First-principles data

| Formula | Space group | Case | Functional | Remark | Result |
|---|---|---|---|---|---|
| ZnSe (zinc selenide) | F-43m | Frank partial bounding an intrinsic stacking fault, Burgers vector 1/3⟨111⟩, line along ⟨110⟩, fault plane (111), lowest core structure found, dipole array with cores 17 Å apart | r²SCAN | not checked against measurements; a split core, whose energy depends on the cell | average dislocation core energy of the Se-core and Zn-core dislocations, core cutoff radius b 0.724 eV/Å; average line energy of the Se- and Zn-terminated dislocation cores, sum of core, elastic strain and fault terms 0.845 eV/Å |
| AlN (aluminum nitride) | P63mc | mixed threading dislocation, Burgers vector 1/3⟨11-23⟩, line along [0001], glide plane (1-100), lowest core structure found, dipole array with cores 17 Å apart | r²SCAN | not checked against measurements; a split core, whose energy depends on the cell; the lowest core is split in two, so its energy depends on the cell | E_core (rc = b, mean of two inequivalent cores) 2.638 eV/Å; total dislocation energy per unit length, core plus elastic, averaged over two inequivalent cores 4.320 eV/Å |
| GaSb (gallium antimonide) | F-43m | Frank partial bounding an intrinsic stacking fault, Burgers vector 1/3⟨111⟩, line along ⟨110⟩, fault plane (111), lowest core structure found, dipole array with cores 18 Å apart | r²SCAN | not checked against measurements; a split core, whose energy depends on the cell | average dislocation core energy of the Ga-core and Sb-core dislocations, core cutoff radius b 0.506 eV/Å; average line energy of the Ga- and Sb-terminated dislocation cores, sum of core, elastic strain and fault terms 0.697 eV/Å |
| W | Im-3m | 1/2⟨111⟩ 71° mixed dislocation, Burgers vector 1/2⟨111⟩, line along ⟨111⟩, glide plane (110), dipole array with cores 22 Å apart | PBEsol | not checked against measurements | Ec at r0 = b 0.699 eV/Å; total dislocation energy per unit length, core plus elastic 2.110 eV/Å; pre-logarithmic factor of the dislocation elastic energy 0.792 eV/Å; excess volume per unit length of dislocation line 3.0 Å³/Å |